First-principles data

| Crystal | Space group | Case | Theory | Remark | Core-level O 1s binding-energy shift (relative to the same site in the perfect crystal) [eV] | Core-level O 1s binding-energy shift (relative to the mean over O's sites in the perfect crystal) [eV] |
|---|---|---|---|---|---|---|
| monoclinic InGaZnO$_4$ | P2/m, No. 10 | Pt$_{\mathrm{Ga}}$, Ga and Zn ordered in rows, charge -1, atom: O with 1 Ga at 1.81 Å, 2 Zn at 1.98 to 2.23 Å and 1 Pt at 2.03 Å, 2.0 Å from the defect | HSE06 ΔSCF on r2SCAN geometries | such values missed their lab check | -0.64 | -0.37 |